Simulation summary

Task: estimate the PBEsol result for B$_5$PAsSb$_3$ (R3m) (+0.75% equibiaxial strain in (10$\bar{1}$0)).
Answer: volume 16 Å³ per atom

Q: What does PBEsol give for CoAgInSe$_3$ (Cm) (remark: not the ground state)?
A: The density of states within about 0.2 eV of the Fermi level is 0.476 states/eV per atom, the spin polarisation near the Fermi level is -12.91 % and the largest spin moment on one atom is 1.735 μB.